Computed values

Task: estimate the r2SCAN+rVV10 result for hexagonal La3CuGeSe7 [#173] (at T = 300 K).
Answer: phonon frequency below which 50% of the heat is carried for a grain size of 100 nm 37 cm⁻¹ and phonon frequency below which 90% of the heat is carried for a grain size of 100 nm 94 cm⁻¹

Task: estimate the r²SCAN result for monoclinic Sr2LaPtO6 [#14] (at T = 600 K).
Answer: phonon frequency below which 50% of the heat is carried for a grain size of 100 nm 56 cm⁻¹ and phonon frequency below which 90% of the heat is carried for a grain size of 100 nm 157 cm⁻¹